HSE12 predicts that the La2In(001) surface in Pnma, orthorhombic (19.5 Å thick film) (remark: doubtful: the cells may differ in a second way, such as a distortion that only some of them made, so their differences needn't come from the stated change) has a DOS near EF (about ±0.2 eV) of 0.621 states/eV per atom.

r²SCAN gives the CoNiCu2(11-20) surface in P3m1, trigonal (7.4 Å thick film) a DOS near EF (about ±0.2 eV) of 0.603 states/eV per atom, a spin polarisation of the electronic states near the Fermi level of -39.50 % and a largest local magnetic moment (spin contribution) of 2.124 Bohr magnetons.

r²SCAN gives the (110) surface of TiTa2NbC4 in P4mm (8.8 Å film) a DOS near EF (about ±0.2 eV) of 0.293 states/eV per atom.

r2SCAN+D4 gives the (100) surface of Sr2Ag2In in C2/c (5.1 Å film) a DOS near EF (about ±0.2 eV) of 0.672 states/eV per atom.

r2SCAN+SOC predicts that the (10-10) surface of HfZrSn in P-62m (6.7 Å film) has a DOS near EF (about ±0.2 eV) of 1.290 states/eV per atom.

LDA+U predicts that the Gd2Au2Sn(100) surface in P4/mbm, tetragonal (3.9 Å thick film) (remark: doubtful) has a DOS near EF (about ±0.2 eV) of 0.796 states/eV per atom.

HSE06 gives the MnFeS3(110) surface in P2_1/m, monoclinic (11.2 Å thick film) a DOS near EF (about ±0.2 eV) of 0.092 states/eV per atom, a spin polarisation of the electronic states near the Fermi level of 99.34 % and a largest local magnetic moment (spin contribution) of 3.751 Bohr magnetons.

optB88-vdW predicts that the CaLa2Ir(11-20) surface in R-3m, rhombohedral (6.2 Å thick film) has a DOS near EF (about ±0.2 eV) of 0.956 states/eV per atom.